First-principles data

According to rev-vdW-DF2, CH3C(CH)OH/Ru(10-11) has a shortest bond from adsorbate C to surface Ru of 2.05 Å, a shortest bond from adsorbate O to surface Ru of 2.23 Å, a longest C-H bond length within the adsorbate of 1.13 Å, a longest C-C bond length within the adsorbate of 1.50 Å, a C-O bond length within the adsorbate of 1.46 Å and a O-H bond length within the adsorbate of 0.99 Å.